K3P7S19 (space group P1) | r2SCAN+rVV10 | ΔE_f -0.48 eV per atom
CoBa2O3I (space group P4/nmm) | r2SCAN+U+rVV10 | ΔE_f -2.17 eV per atom
Nb5Si3B (space group P63/mcm) | PBE | ΔE_f -0.71 eV per atom
BiAl3O6 (space group P-3) | r2SCAN+rVV10 | ΔE_f -2.80 eV per atom
CoBaS2 (space group P21/m) | r²SCAN | ΔE_f -1.42 eV per atom
Ni2FeCr (space group P42/mmc) | r²SCAN | ΔE_f 0.00 eV per atom
SnRh3 (space group I4/mmm) | r²SCAN | ΔE_f -0.29 eV per atom
PdAgCsCl6 (space group F-43m) | HSEsol | ΔE_f -0.85 eV per atom
ScSrLiF6 (space group P21/c) | r²SCAN | ΔE_f -4.00 eV per atom
Sr2TiGeN4 (space group P4mm) | HSE06 | ΔE_f -0.87 eV per atom
Y3SbO4 (space group P4/mmm) | PBE | ΔE_f -2.85 eV per atom
CdAlIrS4 (space group Imma) | PBE | ΔE_f -0.74 eV per atom
TaInI6 (space group P-31c) | r2SCAN+rVV10 | ΔE_f -0.48 eV per atom
skutterudite-type NiSb3 | r²SCAN | ΔE_f -0.13 eV per atom
matlockite-type SrBrF | HSEsol | ΔE_f -3.29 eV per atom
GdBaAgTe3 (space group Cmcm) | r2SCAN+rVV10 | ΔE_f -1.48 eV per atom